InAlN<sub>2</sub> (#156) by LDA → cell volume per atom 12.7 A^3/atom
CuPt-ordered GaAlAs<sub>2</sub>, (11-20)-oriented surface, film thickness 12.0 Å by HSE06@PBE → VBM depth below vacuum 5.49 eV
Zn<sub>2</sub>SeTe (#160), (11-20)-oriented surface, film thickness 4.2 Å by PBE0@PBE → computed minimum direct band gap 3.945 eV [experiment: bulk ZnSe0.5Te0.5 (alloy, F-43m): band gap = 2.3 eV]
BiSbTe<sub>3</sub> (#160), neutral V<sub>Te</sub> defect (next to 3 Sb), 35 atoms per supercell, pure elements as reference by PBE+D3(BJ) (remark: doubtful) → defect formation enthalpy ΔH<sub>f</sub> 1.60 eV
LaLuN<sub>2</sub> (#123), (110)-oriented surface, film thickness 12.4 Å by GGA-PBE (remark: doubtful: the gap is so narrow that the bands may be crossed or inverted) → computed minimum direct band gap 0.105 eV
SnGeCSi9 (Cm) by GGA-PBEsol → lattice parameter a 16.63 Å, lattice constant b 3.763 Å, c lattice constant 7.628 Å, cell angle beta (conventional cell) 103.5 degrees
Mg<sub>2</sub>SnGeO<sub>6</sub> (#146), neutral V<sub>Ge</sub> defect, 40 atoms/cell by revTPSS → computed largest energy gap near the Fermi level 2.588 eV, computed ε(lowest unoccupied) − ε(highest occupied) 0.000 eV
Mo<sub>2</sub>S<sub>2</sub>SeTe (#8) by PBE+D3(BJ) → cell volume per atom 19.3 A^3/atom
cotunnite-type PbF<sub>2</sub>, (001)-oriented surface, film thickness 15.3 Å by GGA-PBEsol → computed minimum direct band gap 4.509 eV [experiment: bulk PbF2 (cubic, Fm-3m): band gap = 5.0 eV]
VSi<sub>2</sub>, (0001) surface slab, ≈11-Å-thick layer by GGA-PBEsol (remark: doubtful) → near-Fermi-level density of states (DOS, window half-width ≈ 0.2 eV) 0.896 states/eV per atom
LaYNb<sub>2</sub>O<sub>8</sub> (#5), neutral O<sub>i</sub> defect, 24 atoms per supercell, pure elements as reference by RPBE (remark: doubtful: it includes the strain energy of another functional's geometry) → defect formation enthalpy ΔH<sub>f</sub> 2.01 eV
SnGeSb<sub>4</sub>Se<sub>8</sub> (#8) by PET-OMat-S+D3(BJ) (machine-learned potential) → minimum optical phonon frequency ω<sub>min</sub> at the Γ point (imaginary modes negative) 34.63 cm⁻¹
Cu3Au-type PtNi<sub>3</sub>, (111)-oriented surface, film thickness 6.3 Å by r²SCAN (remark: doubtful) → magnetization M 0.81 Bohr magnetons per atom
low quartz (SiO<sub>2</sub>), (0001)-oriented surface, film thickness 7.3 Å by revPBE → VBM depth below vacuum 8.37 eV [experiment: SiO2 (amorphous): ionisation energy = 9.4 eV]
Ga<sub>5</sub>PAs<sub>4</sub> (#160) by MACE-MPA-0 (machine-learned potential) → bulk modulus B 69 GPa
HfTiGe<sub>2</sub>Si<sub>2</sub> (#22), (110)-oriented surface, film thickness 8.6 Å by GGA-PBEsol → near-Fermi-level density of states (DOS, window half-width ≈ 0.2 eV) 0.623 states/eV per atom